Simulation summary

[r2SCAN meta-GGA] Ag4TeO5 (C2/c): conduction-band density-of-states effective mass = 0.58 m0, conduction band effective density of states Nc at 300 K = 1.1e+19 cm^-3, energy separation between the two lowest conduction bands = 1.15 eV, mh* = 6.3 m0, effective hole mass for density of states calculations = 11 m0, effective density of states in the valence band at 300 K = 8.6e+20 cm^-3
[r²SCAN+rVV10] triclinic C10H12N2O4S (P-1): E_form = -0.32 eV atom⁻¹